AuIrF7 (Imma) | DFT-PBE | average volume per atom 21.9 Å^3/atom
KZnP (P63/mmc) | DFT-PBE | calculated lowest direct bandgap 0.85 eV
MnO(OH)2 (P1) | r²SCANh | r²SCANh bandgap Eg 3.46 eV | minimum direct gap minus fundamental gap from r2SCANh 0.09 eV
Li2Ho3F11 (P1) | DFT-r2SCAN | average volume per atom 12.9 Å^3/atom